{"formula": "plasma-free, thermal ALD of TiSi₂ on the Si-terminated (111) face of its C54 polymorph, dosing Ti(C₆H₆)₂ before SiH₂Cl₂", "case": "doses: 10 Pa for 2 s then 100 Pa for 10 s, with 5 s purges", "xc": "a mean-field microkinetic model on rev-vdW-DF2 (worse than guessing on published processes)", "remark": "this model missed its lab check; the model has no sink for the precursor's carbon, so any that stays limits growth; some by-products' volatility is assumed; saturation is unsure, as dense layers rebuild the surface; no growth of TiSi2, with solid C favoured; that may be false, as this functional puts deposition too far uphill", "net Si growth per cycle (400 °C) [atoms/nm²]": 0.0055}